Simulation summary

3C-SiC in F$\bar{4}$3m, B$_{\mathrm{Si}}$-C$_{\mathrm{Si}}$, 3C polytype, charge 0, Cs symmetry, local vibrational mode: the 6th highest of 6, mostly of atoms other than the defect's C and B, in a phonon gap by r²SCAN => fraction of the mode's kinetic energy on one C atom 1.69 Å from the defect C atom 0.56, fraction of the mode's kinetic energy localized on the defect's C atom 0.07, fraction of the mode's kinetic energy on one C atom 1.68 Å from the defect C (larger fraction of 2 such atoms) 0.06, mode KE fraction on a C neighbor at 1.68 Å from the defect C (lower value of 2 such neighbors) 0.03